DFT results

Calculations on [Co(C3H2O4)(OH)(H2O)3](aq) (octahedral, singlet, ligand bound by 2 carboxyl O; ligand, in any protonation state: malonate) with B3LYP-D4/C-PCM with 12 explicit outer waters yield an average distance from cobalt to the coordinated carboxyl oxygen of 1.885 Å, a d_avg(Co–OH) of 1.864 Å, a mean Co–O(water) bond distance of 1.967 Å, a number of H-bonds donated to outer-shell waters of 6 and a count of accepted hydrogen bonds from outer-sphere water of 7.